Calculated properties

| Crystal | Symmetry | Case | Functional | Remark | Substitution energy [eV] |
|---|---|---|---|---|---|
| PdNi | R-3m | cobalt-on-nickel substitution (Co_{Ni}), 1 out of 16 | SCAN | doubtful: it includes the strain energy of another functional's geometry | 0.2 |
| BaSrZr2O6 | I-42m | niobium-on-zirconium substitution (Nb_{Zr}), 1 out of 8 | r²SCAN+D3(BJ)-ATM | - | 3.0 |
| 1T-PtTe2 | - | arsenic-on-tellurium substitution (As_{Te}), 1 out of 18 | r²SCAN+D3(BJ) | - | 0.2 |
| TaNbVN3 | P3m1 | Na substituting for Ta, 1 in 4 | revTPSS | doubtful: it includes the strain energy of another functional's geometry | 4.5 |
| HfZrC2 | P4/mmm | scandium-on-zirconium substitution (Sc_{Zr}), 1 out of 8 | DFT (PBEsol) | - | 1.0 |
| InAl2P3 | P3m1 | lead-on-indium substitution (Pb_{In}), biaxially strained by -2.4% in the (0001) plane ({111} in cubic notation), substituted fraction 1/4 | revTPSS | doubtful: it includes the strain energy of another functional's geometry | 1.7 |
| HfZr3O8 | I-42m | Ta substituting for Zr (site 1 of 2), 1 in 12 | r²SCAN+D3(BJ) | doubtful: it includes the strain energy of another functional's geometry | 3.5 |
| Fe2CoPd | P4/mmm | Ga substituting for Fe, 1 in 16 | DFT (PBEsol) | - | -1.1 |
| Hf4S7Se | P3m1 | phosphorus-on-sulfur substitution (P_{S}) (site 2 of 3), 1 out of 21 | DFT (PBE) | doubtful: it includes the strain energy of another functional's geometry | 2.7 |
| GaAs | I-4m2 | zinc-on-gallium substitution (Zn_{Ga}), 1-in-16 doping, with -3% equibiaxial strain parallel to (001) | SevenNet-l3i5 (machine-learned potential) | - | 0.2 |
| InGaTe2 | P-6m2 | chlorine-on-tellurium substitution (Cl_{Te}) (next to 3 Ga), 1 out of 16 | MACE-MPA-0+D3(BJ) (machine-learned potential) | - | -0.6 |
| PdPb2 | I4/mcm | copper-on-palladium substitution (Cu_{Pd}), 1 out of 8 | WC | doubtful: it includes the strain energy of another functional's geometry | 0.9 |